Calculated properties

According to rev-vdW-DF2, trigonal S4SnZr (#164) has a crystal density of 4.128 g/cm^3, a mean nearest-neighbour distance of 2.579 Å, a lattice parameter a of 3.669 Å, a lattice constant c of 11.67 Å and an average distance from the Zr site to its 6 nearest neighbors of 2.569 Å.
At the PBEsol level, tetragonal CuGaLaS4 (#107) (at 15 GPa) shows a cell volume per atom of 16.4 Å³/atom.
According to LDA, hexagonal SnTi3 has a cell volume per atom of 16.9 Å³/atom.
At the r2SCAN+rVV10 level, moncheite (PtTe2) shows a wavenumber of the lowest-lying optical phonon at the Brillouin zone centre (negative if imaginary) of 106.8 cm-1.